Computed values

At the harmonic transition-state theory on rev-vdW-DF2 level, the reaction Mo(PhMe)2* → Mo(cyclo[C(CH2)CHCHCHCHCH])(PhMe)* + H* on Mo(110) precovered with 9.1 H per nm² (1.75 nm² cell) (remark: this method missed its lab check on clean surfaces' barriers; may be too fast, as any rise to the separated fragments isn't counted) shows a log10 of the forward rate constant in s⁻¹ at 200 °C of 11.4, a log10 of the forward rate constant in s⁻¹ at 300 °C of 11.7 and a log10 of the forward rate constant in s⁻¹ at 400 °C of 11.9.

At the harmonic transition-state theory on optB88-vdW//rev-vdW-DF2 level, the reaction Ru(cymene)(chd)* + O* → Ru(chd)* + cyclo[C(CH(CH3)2)CH(O)CHC(CH3)CHCH]* on Ru(0001) precovered with 5.0 O per nm² (1.59 nm² cell, chd: 1,3-cyclohexadiene, cymene: p-cymene) (remark: the same calculation in rev-vdW-DF2 missed its lab check on clean surfaces' barriers; only an estimate, as no saddle converged; may be too fast, as any rise to the separated fragments isn't counted) shows a log₁₀(k$_{1}$/s⁻¹), forward step, per site with θ = 1 for each adsorbed reactant, T = 200 °C of -6.3, a log₁₀(k$_{1}$/s⁻¹), forward step, per site with θ = 1 for each adsorbed reactant, T = 300 °C of -3.0 and a log₁₀(k$_{1}$/s⁻¹), forward step, per site with θ = 1 for each adsorbed reactant, T = 400 °C of -0.7.

At the harmonic transition-state theory on rev-vdW-DF2 level, the surface reaction N$_{2}$H$_{4}$(ads) + Cl(ads) → NH$_{2}$NH(ads) + HCl(ads) on Rh(100) (remark: this method missed its lab check on barriers; only an estimate, as no saddle converged; a reactant or product has no intact minimum) shows a log₁₀(k$_{1}$/s⁻¹), forward step, per site with θ = 1 for each adsorbed reactant, T = 200 °C of -3.3, a log₁₀(k$_{1}$/s⁻¹), forward step, per site with θ = 1 for each adsorbed reactant, T = 300 °C of -0.5 and a log₁₀(k$_{1}$/s⁻¹), forward step, per site with θ = 1 for each adsorbed reactant, T = 400 °C of 1.5.

At the harmonic transition-state theory on r2SCAN+rVV10//rev-vdW-DF2 level, the bond scission of adsorbed CH$_{2}$CF$_{2}$ that gives CHCF$_{2}$* and H* on iridium (100) (remark: the same calculation in rev-vdW-DF2 missed its lab check on barriers) shows a log10 of the forward rate constant in s⁻¹ at 200 °C of 10.3, a log10 of the forward rate constant in s⁻¹ at 300 °C of 10.7, a log10 of the forward rate constant in s⁻¹ at 400 °C of 11.0, a base-10 logarithm of the per-site reverse rate constant in s⁻¹ at 300 °C and unit coverages of 6.9 and a log10 of the fraction of gas-phase collisions with the surface that lead to reaction at 300 °C of 0.0.